| Crystal | System | Theory | Remark | Result |
|---|---|---|---|---|
| surface reaction CCCHCC_ads → CHCC_ads + C2_ads at the Al-terminated (001) surface of θ-CuAl$_{2}$ | - | optB88-vdW//rev-vdW-DF2 | the same calculation in rev-vdW-DF2 missed its lab check | activation energy (E$_{a}$) relative to the adsorbed reactant state 0.67 eV |
| surface reaction Ti(CH$_{3}$C(CH$_{2}$)CH$_{3}$)(CH$_{3}$)Cl$_{2}$(ads) → Ti(CH$_{3}$)Cl$_{2}$(ads) + CH$_{3}$C(CH$_{2}$)CH$_{3}$(ads) on Al-terminated Al$_{3}$Ti(110) | - | RPBE//rev-vdW-DF2 | the saddle is mainly another motion than the bond's breaking | activation energy (E$_{a}$) relative to the adsorbed reactant state 0.75 eV |
| dissociation of adsorbed HCHO into adsorbed CH$_{2}$ and O on Ru(10$\bar{1}$1) | - | optB88-vdW//rev-vdW-DF2 | the same calculation in rev-vdW-DF2 missed its lab check | activation energy (E$_{a}$) relative to the adsorbed reactant state 0.65 eV; apparent activation energy relative to the gas-phase reactant -1.20 eV |
| cleavage of oxygen from surface-bound MoO$_{2}$Br$_{2}$, with MoOBr$_{2}$ and O both staying adsorbed, on tetragonal MoSi$_{2}$(112) terminated by silicon | - | r2SCAN+rVV10//rev-vdW-DF2 | the same calculation in rev-vdW-DF2 missed its lab check | activation energy (E$_{a}$) relative to the adsorbed reactant state 0.01 eV; apparent activation energy relative to the gas-phase reactant -3.32 eV |
| scission of surface-bound IrCl(CO)$_{3}$ into surface-bound IrCl(CO)$_{2}$ and CO on Ir(111) | - | r2SCAN+rVV10//rev-vdW-DF2 | the same calculation in rev-vdW-DF2 missed its lab check; it probably has a faster way to split | activation energy (E$_{a}$) relative to the adsorbed reactant state 0.02 eV; apparent activation energy relative to the gas-phase reactant -3.93 eV |
| surface-mediated loss of the N(CH$_{3}$)$_{2}$ ligand, Sc(N(CH$_{3}$)$_{2}$)* → Sc* + N(CH$_{3}$)$_{2}$*, on Al/Sc-terminated Al$_{3}$Sc(111) | - | RPBE//rev-vdW-DF2 | - | activation energy (E$_{a}$) relative to the adsorbed reactant state 1.22 eV |
| reaction Ni(Me-amd)2* → Ni(Me-amd)* + Me-amd* on Ni-terminated δ-Ni2Si(100) (axes b < a < c) precovered with 6.4 CH3 per nm² | 1.57 nm² cell, Me-amd: N,N'-dimethylacetamidinate | rev-vdW-DF2 | this method missed its lab check on clean surfaces' barriers; the surface itself rearranges; the layer rearranges into a higher form than its reference, and a lower one may exist; the barrier may be too high, as the path starts above the reactants' lowest state; the saddle has no imaginary mode on a rigid slab; DFT didn't follow the whole path; the saddle is mainly another motion than the bond's breaking | activation energy (E$_{a}$) relative to the adsorbed reactant state 0.74 eV |
| surface reaction CH$_{3}$C(C)NC_ads → CH$_{3}$CC_ads + CN_ads at the Al/Co-terminated (110) surface of CoAl | - | r2SCAN+rVV10//rev-vdW-DF2 | the same calculation in rev-vdW-DF2 missed its lab check; the energy of spin polarization is rev-vdW-DF2's; the program warned about an electronic state; the slab's lower magnetic state isn't used | activation energy (E$_{a}$) relative to the adsorbed reactant state 0.59 eV |
| the reaction SiH2SiH2* → 2 SiH2* on Si-terminated tetragonal WSi2(112) | - | rev-vdW-DF2 | this method missed its lab check | activation energy (E$_{a}$) relative to the adsorbed reactant state 0.84 eV |
| decomposition of chemisorbed or physisorbed CH$_{3}$C(CH$_{2}$)NH to surface-bound CH$_{3}$C(CH$_{2}$)N and H on Ni/Si-terminated NiSi(111) | - | rev-vdW-DF2 | this method missed its lab check | activation energy (E$_{a}$) relative to the adsorbed reactant state 1.42 eV |
| dissociation of H from adsorbed SiHOC(CH$_{3}$)(CHC(CH$_{3}$)(O)), leaving SiOC(CH$_{3}$)(CHC(CH$_{3}$)(O))* with H* also adsorbed, at Cu(111) | - | optB88-vdW//rev-vdW-DF2 | the same calculation in rev-vdW-DF2 missed its lab check | activation energy (E$_{a}$) relative to the adsorbed reactant state 0.67 eV |
| N$_{2}$H$_{4}$* → NH$_{2}$NH* + H* on Rh(211) already carrying 9.4 × 10¹⁴ NH/cm² | 1.07 nm² cell | r2SCAN+rVV10//rev-vdW-DF2 | the same calculation in rev-vdW-DF2 missed its lab check on clean surfaces' barriers; the surface itself rearranges; the slab's lower magnetic state isn't used | activation energy (E$_{a}$) relative to the adsorbed reactant state 1.15 eV; reverse activation energy relative to the separately adsorbed products 1.44 eV; apparent activation energy relative to the gas-phase reactant 0.23 eV; transition-state destabilisation relative to the clean surface, both energies referenced to the gas (positive = less stable) 1.44 eV |
| the reaction Ni(CH2CHCH2)(CH2CHCH)* → Ni(CH2CHCH2)* + CH2CHCH* on Si-terminated NiSi2(111) | - | rev-vdW-DF2 | this method missed its lab check | activation energy (E$_{a}$) relative to the adsorbed reactant state 0.20 eV |
| cyclo[C(CHCH$_{2}$)CHCHCHCH]_ads → cyclo[C(CCH$_{2}$)CHCHCHCH]_ads + H_ads at the Al/Ir-terminated IrAl(110) surface | - | r2SCAN+rVV10//rev-vdW-DF2 | the same calculation in rev-vdW-DF2 missed its lab check | activation energy (E$_{a}$) relative to the adsorbed reactant state 1.03 eV |
| dissociation of adsorbed CH$_{3}$CH into adsorbed CH$_{3}$C and H on W(110) | - | r2SCAN+rVV10//rev-vdW-DF2 | the same calculation in rev-vdW-DF2 missed its lab check | activation energy (E$_{a}$) relative to the adsorbed reactant state 0.09 eV |
| decomposition of chemisorbed or physisorbed CH$_{2}$CHCH to surface-bound CHCHCH and H on Al/Ni-terminated NiAl(110) | - | r2SCAN+rVV10//rev-vdW-DF2 | the same calculation in rev-vdW-DF2 missed its lab check | activation energy (E$_{a}$) relative to the adsorbed reactant state 0.66 eV |
| dissociation of adsorbed CH$_{3}$CH$_{2}$CH into CH$_{3}$CH$_{2}$C* and H* on Si-terminated C54 TiSi$_{2}$(111) | - | rev-vdW-DF2 | this method missed its lab check | activation energy (E$_{a}$) relative to the adsorbed reactant state 0.59 eV |
| the reaction Mo((CH3)3CN)(NH3)* → Mo((CH3)3CN)* + NH3* on Mo/N-terminated β-Mo2N(001) | - | RPBE//rev-vdW-DF2 | - | activation energy (E$_{a}$) relative to the adsorbed reactant state 0.72 eV |
| dissociation of adsorbed CH$_{2}$CCH into adsorbed CH$_{2}$CC and H on Mo(111) | - | optB88-vdW//rev-vdW-DF2 | the same calculation in rev-vdW-DF2 missed its lab check | activation energy (E$_{a}$) relative to the adsorbed reactant state 0.55 eV |
| the reaction CH3N* → CH2N* + H* on Ru/Si-terminated CsCl-type RuSi(110) | - | RPBE//rev-vdW-DF2 | - | activation energy (E$_{a}$) relative to the adsorbed reactant state 0.98 eV |
| the reaction AlCl3I* → AlCl2I* + Cl* on Al-terminated γ-TiAl(110) | - | r2SCAN+rVV10//rev-vdW-DF2 | the same calculation in rev-vdW-DF2 missed its lab check; only an estimate, as no saddle converged; the slab's lower magnetic state isn't used | activation energy (E$_{a}$) relative to the adsorbed reactant state 0.67 eV |
| the reaction CH3N* → CH2N* + H* on N/Ti-terminated TiN(100) | - | RPBE//rev-vdW-DF2 | - | activation energy (E$_{a}$) relative to the adsorbed reactant state 1.30 eV |
| CNH$_{2}$* dissociation into NH$_{2}$* and C* on the Si-terminated Mo$_{3}$Si(110) surface | - | r2SCAN+rVV10//rev-vdW-DF2 | the same calculation in rev-vdW-DF2 missed its lab check | activation energy (E$_{a}$) relative to the adsorbed reactant state 1.32 eV |
| the reaction SiH2* → SiH* + H* on Si-terminated TaSi2(10-12) | - | rev-vdW-DF2 | this method missed its lab check | activation energy (E$_{a}$) relative to the adsorbed reactant state 0.03 eV |